With hybrid DFT (HSE06), we obtain for a Mn_Si center in 3C-silicon carbide in #216 (3C polytype, charge +1, spin 1, about Td symmetry, nucleus: Si with 4 C at 1.88 to 1.89 Å, 5.35 Å from the atom with the most spin, mean of 12 alike) (remark: may be spin-contaminated; the isotropic part lacks core polarization) an isotropic ²⁹Si hyperfine coupling a of -0.40 MHz and an axial ²⁹Si hyperfine coupling b (A∥ = a + 2b) of -0.12 MHz.